Calculated properties

Compound	Theory	Remark	Reaction energy (each species adsorbed separately) [eV]
ligand-dissociation step Ru(cyclo[CH2CHCHCHCHCH])* ⟶ Ru* + cyclo[CH2CHCHCHCHCH]* at the Ru(10-11) surface	optB88-vdW//rev-vdW-DF2	this method puts whole depositions too far uphill	-0.20